crystal; space group; system; theory; remark; result
In4Sb3Bi; P-43m; +4.5% biaxial strain in the (001) plane; LDA+SOC; -; "total energy per atom referenced to zero strain 21.92 meV/atom; mean in-plane normal stress in the tension-positive convention 2.159 GPa"
gamma′-tetranickel nitride; -; +1.2% biaxial strain in the (001) plane; CHGNet 0.3.0 (machine-learned potential); -; "total energy per atom referenced to zero strain 2.123 meV/atom; mean in-plane normal stress in the tension-positive convention 2.763 GPa"
In2GaP3; P3m1; -2.25% biaxial strain in the (0001) plane; vdW-DF2; -; "total energy per atom referenced to zero strain 10.17 meV/atom; mean in-plane normal stress in the tension-positive convention -2.810 GPa"
rhombohedral graphite (C); R-3m; +3.38% shear strain between [1-100] and [11-20]; BEEF-vdW; -; "total energy per atom referenced to zero strain 13.81 meV/atom; shearing stress 13.59 GPa"
Cu3VS3Se; R3m; -0.75% uniaxial strain along [11-20]; AM05+U; -; "total energy per atom referenced to zero strain 0.187 meV/atom; uniaxial stress σ (positive in tension) -0.389 GPa"
InAlN2; Pmn21; -0.8% uniaxial strain along [010]; r2SCAN meta-GGA; -; "total energy per atom referenced to zero strain 0.636 meV/atom; uniaxial stress σ (positive in tension) -2.022 GPa"
InAuNiSn; P3m1; -0.75% biaxial strain in the (11-20) plane; HSEsol+SOC; doubtful; total energy per atom referenced to zero strain 1.035 meV/atom
CsRbSbF5; Amm2; +0.8% biaxial strain in the (100) plane; DFT (PBEsol); -; "total energy per atom referenced to zero strain 0.186 meV/atom; mean in-plane normal stress in the tension-positive convention 0.180 GPa"